Simulation summary

1. Na2YNpSe4 (space group P2/m): r2SCAN+rVV10 average QTAIM charge of Na 0.86 e, average QTAIM charge of Y 1.96 e, average QTAIM charge of Np 1.79 e, average QTAIM charge of Se -1.37 e
2. ceria (CeO2) (space group Fm-3m): r²SCAN average QTAIM charge of Ce 2.40 e, average QTAIM charge of O -1.20 e
3. monoclinic Bi2 Ca4 Sn1 (space group C2/m): r2SCAN+rVV10 average QTAIM charge of Ca 1.36 e, average QTAIM charge of Sn -1.87 e, average QTAIM charge of Bi -1.78 e
4. orthorhombic B6 Li1 Si1 (space group Cmce): r²SCAN average QTAIM charge of Li 0.88 e, average QTAIM charge of Si 1.98 e, average QTAIM charge of B -0.48 e
5. monoclinic Fe1 Ni5 Rh4 (space group C2/m): r²SCAN average QTAIM charge of Fe 0.67 e, average QTAIM charge of Ni 0.11 e, average QTAIM charge of Rh -0.31 e
6. tetragonal La1 P1 Rh2 Sn1 (space group P4/nmm): r²SCAN average QTAIM charge of La 1.59 e, average QTAIM charge of Rh -0.63 e, average QTAIM charge of Sn 0.13 e, average QTAIM charge of P -0.46 e
7. hexagonal Cu2 In3 Y1 (space group P6/mmm): r²SCAN average QTAIM charge of Y 1.61 e, average QTAIM charge of Cu -0.45 e, average QTAIM charge of In -0.24 e
8. trigonal B1 Co1 H2 O6 P1 (space group P3121): r2SCAN+U average QTAIM charge of Co 1.50 e, average QTAIM charge of H 0.62 e, average QTAIM charge of B 2.46 e, average QTAIM charge of P 3.89 e, average QTAIM charge of O -1.52 e